{"formula": "crystalline Nb3WC4/amorphous alumina, with 2 O/nm² at the interface", "xc": "DFT-r2SCAN", "remark": "a learned potential made the glass; this method failed its lab check", "effective work function [eV]": 5.353}
{"formula": "crystalline Hf3W on amorphous HfSiO4 with 7 O/nm² between them", "xc": "DFT-r2SCAN", "remark": "a learned potential made the glass; this method failed its lab check", "effective work function [eV]": 3.962}
{"formula": "crystalline titanium nitride/amorphous hafnium oxide", "xc": "DFT-r2SCAN", "remark": "a learned potential made the glass; this method failed its lab check", "effective work function [eV]": 3.718}
{"formula": "crystalline Ti3YN4/amorphous alumina, with 4.5 O/nm² at the interface", "xc": "DFT-r2SCAN", "remark": "a learned potential made the glass; this method failed its lab check", "effective work function [eV]": 5.024}
{"formula": "crystalline AlMo/amorphous zirconia, with 2 O/nm² at the interface", "xc": "DFT-r2SCAN", "remark": "a learned potential made the glass; this method failed its lab check", "effective work function [eV]": 3.657}
{"formula": "crystalline Mo3AlC4/amorphous hafnium oxide, with 7 O/nm² at the interface", "xc": "DFT-r2SCAN", "remark": "a learned potential made the glass; this method failed its lab check", "effective work function [eV]": 4.274}
{"formula": "BiNb/amorphous hafnium oxide", "xc": "DFT-r2SCAN", "remark": "a learned potential made the glass; this method failed a lab check: effective work function on HfO₂", "effective work function [eV]": 4.370}
{"formula": "Ni3Au/amorphous silica", "xc": "DFT-r2SCAN", "remark": "a learned potential made the glass", "effective work function [eV]": 4.527, "work function of the parted electrode [eV]": 4.777, "unrelaxed work of separation [J/m²]": 0.309}
{"formula": "Sr3Ta/amorphous hafnium oxide", "xc": "DFT-r2SCAN", "remark": "a learned potential made the glass; this method failed a lab check: effective work function on HfO₂", "effective work function [eV]": 3.300}
{"formula": "crystalline MoTaN2/amorphous hafnium silicate, with 7 O/nm² at the interface", "xc": "DFT-r2SCAN", "remark": "a learned potential made the glass; this method failed its lab check", "effective work function [eV]": 5.518}
{"formula": "crystalline Cr3Pt/amorphous alumina, with 7 O/nm² at the interface", "xc": "DFT-r2SCAN", "remark": "a learned potential made the glass; this method failed its lab check", "effective work function [eV]": 5.722}
{"formula": "Cr3Ir/amorphous silica", "xc": "DFT-r2SCAN", "remark": "a learned potential made the glass", "effective work function [eV]": 4.242, "work function of the parted electrode [eV]": 4.372, "unrelaxed work of separation [J/m²]": 1.367}